compound  system  theory  remark  energy of adsorption, negative when adsorption is favorable [eV]
CF₃I on the (101) face of low-cristobalite SiO₂ bearing 4.9 single silanol groups per nm²  molecularly adsorbed at 0.61 per nm²  ωB97M-V//r2SCAN+rVV10  the same calculation in r2SCAN+rVV10 missed its lab check  -0.41